- SnPtS₄ (Pma2): HSE calculated Eg 2.4 eV
- Mn₃SiTe₄ (I-42m): HSE (remark: not the ground state) calculated Eg 0.0 eV
- Fe₄PtNi (Cmmm), +0.8% (001) biaxial strain: PBEsol+DMFT calculated Eg 0.0 eV
- CoFe2Zn (P4mm): GGA-PBEsol theoretical density 8.620 g/cm3, average nearest-neighbour interatomic distance 2.431 Å, lattice constant a 2.877 Å, lattice constant c 5.492 Å, avg. NN distance at the Fe site (12 neighbors) 2.565 Å
- TiNbNiAl₅ (P2): PET-OMat-S (machine-learned potential) lowest q = 0 optical phonon frequency ν_opt (minus sign if imaginary) 93.07 1/cm
- Ta₂Ni₂Al (P4/mbm): MACE-MPA-0 (machine-learned potential) (remark: without LO-TO splitting) ω_max(Γ) 282 1/cm
- IrRh₂Fe₃Pt₂ (Fmmm): PBEsol+DMFT highest long-lived on-site d-electron moment in the paramagnetic (PM) phase 2.582 μ_B, max. d-shell μ_inst 2.808 μ_B
- LaTlS2 (R-3m), on the lattice of LaTlSe2: r²SCAN direction-averaged hole mass mh (harmonic mean) 0.525 m_0, Hill shear modulus 17.39 GPa, polycrystalline Young's modulus (Hill) 43.07 GPa, C11 62.92 GPa, C12 16.70 GPa
- LiC₂O₂ (C2/m): GW (G0W0@r²SCAN) calculated lowest direct band-gap energy E_dir 5.477 eV
- LaPdMnGe₂ (I-4m2), 120° magnetic spiral: GGA-PBEsol density of states within about 0.4 eV of the Fermi energy 0.565 states/eV per atom, largest local magnetic moment (spin contribution) 3.209 μ_B
- Ca₂BiI (R-3m): r²SCAN volume per atom 36 Å³/atom
- K₂BaPtO₄ (I-4m2): GGA-PBEsol volume per atom 17 Å³/atom
- Sc₆AsP₂Sb₃ (C2/m), under biaxial strain of -1.5% in the (010) plane, other dimensions fixed: HSE12s+SOC density of states within about 0.4 eV of the Fermi energy 0.150 states/eV per atom
- AlB₄N₅ (I-4), +3% axial strain in the [001] direction: GFN1-xTB (tight binding) volume per atom 7 Å³/atom
- PdAgZnAl (P4/nmm): r²SCAN theoretical density 8.521 g/cm3, average nearest-neighbour interatomic distance 2.640 Å
- Ni₅Cu₄In₂Sb (P3m1): vdW-DF3-opt1 density of states within about 0.4 eV of the Fermi energy 0.652 states/eV per atom